rVV10 predicts that a Cd dopant on a Ga site (CdGa) (next to 1 Ga and 3 S) in Ga3InSe3S in R3m, #160 (1 in 12) has an energy of substitution of 0.65 eV.
HISS predicts that Ni3CoCa4O4 in Fmmm, #69 has a largest on-site spin moment of 1.397 Bohr magnetons.
r2SCAN gives the CoMoP (1 0 0) surface in Pnma, #62 (11.5 Å film) an avg. NN distance rNN of 2.246 angstrom, an extent of the slab's atomic coordinates along the surface normal of 11.28 angstrom and a minimum interatomic distance of 2.137 angstrom.
r2SCAN gives a Sb dopant on a Nb site (SbNb) in NbLaBa2O6 in C2/m, #12 (1 in 4) an a-axis length of 10.54 angstrom, a b of 6.094 angstrom, a c of 6.167 angstrom, a ⟨d⟩ from the doped site to its 6 NNs of 2.003 angstrom and a volumetric strain based on volume per atom of -0.012 %.
r2SCAN predicts that neutral antisite Cu on the As sublattice (CuAs) (4-fold site) in Ni2Cu2Ca3As4 in P-3m1, #164 (33-atom cell) has a mean radial displacement of the defect's first coordination shell (positive outward) of 0.178 angstrom and a maximum change in position of a host atom of 0.251 angstrom.
HSE06 gives the MgHN (1 1 0) surface in Ama2, #40 (3.5 Å film) an extent of the slab's atomic coordinates along the surface normal of 3.800 angstrom and a minimum interatomic distance of 1.023 angstrom.
rev-vdW-DF2 predicts that a neutral native O interstitial (O_{i}) in O2I in P2_1/c, #14 (24-atom cell, O-rich) (remark: doubtful: it includes the strain energy of another functional's geometry) has a defect formation energy of 0.24 eV.
r²SCAN+D3(BJ)-ATM predicts that a neutral Na monovacancy (VNa) in Bi2Mg2NaRb in P4mm, #99 (24-atom cell, from the pure elements) has a defect formation energy of 1.47 eV.
PBEsol gives AgMg2BaSi in I4mm, #107 (remark: without LO-TO splitting) a highest phonon wavenumber at q = 0 (without LO–TO splitting) of 282 cm^-1.
PET-MAD-S 1.6 (machine-learned potential) gives the TaSc8 (0 0 1) surface in I4/mmm, #139 (9.0 Å film) a γ_surf of 1.18 J m⁻².
PET-OMAD-S (machine-learned potential) gives IrRuLaP2 in P4/nmm, #129 a volume per atom of 16.7 Å³/atom.
MVS gives InPd4Sr2As3 in C222, #21 a near-Fermi-level density of states (DOS, window half-width ≈ 0.4 eV) of 0.518 states/eV per atom.
LDA predicts that a Bi dopant on a Mo site (BiMo) (site 1 of 2) in MoWSeTe3 in P3m1, #156 (1 in 6) has a calculated gap between the highest occupied and lowest unoccupied levels of 0.000 eV.
PET-MAD-S 1.6 (machine-learned potential) predicts that SrGeF6 in R-3m (remark: without LO-TO splitting) has a highest phonon wavenumber at q = 0 (without LO–TO splitting) of 638 cm^-1.
r2SCAN gives a Zn dopant on an Al site (ZnAl) in Al2Ca3Si2 in C2/m, #12 (1 in 10) a near-Fermi-level density of states (DOS, window half-width ≈ 0.4 eV) of 0.271 states/eV per atom.
r2SCAN predicts that IrCo3Ni in Cm has a polycrystalline longitudinal elastic wave velocity vl of 5.708 km/s, a shear sound speed (polycrystalline) of 3.138 km/s and a Debye temperature from elastic constants of 457.9 K.
PBEsol gives a (11-20) film of LiYbPb (about 10 Å thick) a WF of 3.51 eV.
TM predicts that neutral antisite Al on the As sublattice (AlAs) (site 2 of 2) in ordered AlAs0.5Sb0.5 in Pmm2, #25 (48-atom cell, from the pure elements) (remark: doubtful: it includes the strain energy of another functional's geometry) has a defect formation energy of 3.40 eV.
r2SCAN predicts that Cd2OTe in I-42d has a crystal density of 6.378 g/cm^3, an avg. NN distance rNN of 2.382 angstrom, an a-axis length of 5.809 angstrom, a c of 11.37 angstrom and an average nearest-neighbor distance around Te (CN = 4) of 2.843 angstrom.
PBEsol predicts that a Pt dopant on a Co site (PtCo) (site 5 of 8) in AgNiCo8 in P3m1, #156 (12.5% Pt) has a near-Fermi-level density of states (DOS, window half-width ≈ 0.4 eV) of 0.929 states/eV per atom, a spin polarisation near the Fermi level of -59.69 %, a net spin magnetization integrated over the cell of 12.74 Bohr magnetons and a largest on-site spin moment of 1.832 Bohr magnetons.
r²SCAN0 gives an Ag dopant on a Ni site (AgNi) in NiBaO3 in P6_3mc, #186 (1 in 6) (remark: doubtful: the run may have ended in a false, metastable or unconverged electronic or spin state) a calculated widest DOS gap near the Fermi level EF of 1.535 eV and a calculated gap between the highest occupied and lowest unoccupied levels of 0.000 eV.
PBEsol gives the Al2Co3Mo3 (10-10) surface in R32, #155 (10.0 Å film) a γ_surf of 2.45 J m⁻².
r2SCAN predicts that an Au dopant on a Pd site (AuPd) in Al3Pd2PtZr3 in P31m, #157 (1 in 6) has an energy of substitution of 0.07 eV.
r2SCAN gives Ge substituting for As (site 3 of 3) in La2Rh3NiAs4 in P-4m2 (6.25% Ge) an a-axis length of 4.353 angstrom, a c of 9.710 angstrom and a volumetric strain based on volume per atom of 0.071 %.